[PBE+U] MnO12Sn3Sr4 [P4/mmm, #123]: formation energy = -2.5 eV per atom
[r2SCAN] Cd3Nb2P4 [P-43m, #215]: formation energy = -0.1 eV per atom